First-principles data

r2SCAN+rVV10 predicts that SnSc<sub>3</sub>Na<sub>3</sub>Se<sub>8</sub> (No. 166) has an avg. Bader charge (Na) of 0.86 e, an avg. Bader charge (Sc) of 1.82 e, an avg. Bader charge (Sn) of 1.39 e and an avg. Bader charge (Se) of -1.18 e.

r2SCAN+rVV10 gives NbTi<sub>2</sub>Se<sub>6</sub> (No. 12) a real part of the dielectric function at 633 nm of 0.10 and an optical dielectric constant (imaginary part, 633 nm) of 5.8.

HSE06 predicts that SnYSr<sub>2</sub>O<sub>6</sub> (No. 14) has a calculated band gap of 0.14 eV.

r²SCAN predicts that Al<sub>4</sub>Nd<sub>3</sub>LaO<sub>12</sub> (No. 155) has a hull distance of 2 meV per atom and a D<sub>calc</sub> of 6.77 g/cc.

r2SCAN+U shifted to the HSE06 gap predicts that V<sub>2</sub>FeO<sub>6</sub> (No. 102) has a long-wavelength refractive index of 2.83, an ε<sub>∞</sub> of 8.01, an index of refraction at 589 nm of 3.25, a zero-frequency electronic birefringence Δn(0) of 0.095, a Δn at 589 nm of 0.177 and a lowest photon energy with direct absorption coefficient α<sub>dir</sub> ≥ 1 μm⁻¹ of 2.30 eV.

r2SCAN+rVV10 gives C<sub>12</sub>H<sub>8</sub>Cl<sub>4</sub>N<sub>2</sub> (No. 15) an average Bader volume of C of 9.5 Å^3, an average Bader volume of H of 4.7 Å^3, an average Bader volume of N of 16.0 Å^3 and an average Bader volume of Cl of 28.0 Å^3.

r²SCAN predicts that AlGaNb<sub>4</sub>C<sub>2</sub> (No. 187) has a n(Al 3p) per atom summed over filled states of 2.1, an aluminum 3p band centre (filled states only, Fermi level at zero) of -2.99 eV, a n(C 2p) per atom summed over filled states of 3.1 and a carbon 2p band centre (filled states only, Fermi level at zero) of -4.73 eV.

r²SCAN predicts that Sn<sub>5</sub>Ir<sub>3</sub>Ba<sub>2</sub> (No. 72) has a V/N of 24.4 Å³ per atom.

r2SCAN+rVV10 gives C<sub>20</sub>H<sub>14</sub>N<sub>4</sub> (No. 2) an avg. Bader charge (C) of 0.20 e, an avg. Bader charge (H) of 0.09 e and an avg. Bader charge (N) of -1.32 e.

r²SCAN predicts that Rh<sub>4</sub>Mg<sub>4</sub>Y<sub>3</sub> (No. 71) has a real part of the dielectric function at 633 nm of -9.4 and an optical dielectric constant (imaginary part, 633 nm) of 23.

r²SCAN predicts that Ga<sub>3</sub>RuNb<sub>2</sub> (No. 194) has a n(Ga 4p) per atom summed over filled states of 2.2 and a gallium 4p band centre (filled states only, Fermi level at zero) of -4.02 eV.

r²SCAN predicts that Cu<sub>2</sub>YCeO<sub>2</sub>Te<sub>2</sub> (No. 99) has a hole effective mass in the ab plane of 31 mₑ.

r2SCAN + SOC predicts that C<sub>6</sub>H<sub>12</sub>PON<sub>3</sub> (No. 160) has a valence-band spin splitting Δ<sub>v</sub> of 0.00 meV and a CB spin splitting of 0.00 meV.

r²SCAN gives Al<sub>8</sub>Ag<sub>2</sub>Cu<sub>3</sub> (No. 65) a mean interband ε″ (800–2500 nm) of 16.

r²SCAN gives Hf3Rh4Zn (P4/mmm) an interband imaginary permittivity ε″ at 3 eV of 14 and an interband imaginary permittivity ε″ at 5 eV of 14.

r2SCAN+rVV10 shifted to the HSE06 gap predicts that PtFr<sub>2</sub>P<sub>2</sub> (No. 63) has a long-wavelength refractive index of 2.69, an ε<sub>∞</sub> of 7.24, an index of refraction at 589 nm of 3.51, a zero-frequency electronic birefringence Δn(0) of 0.422, a Δn at 589 nm of 1.133 and a lowest photon energy with direct absorption coefficient α<sub>dir</sub> ≥ 1 μm⁻¹ of 2.06 eV.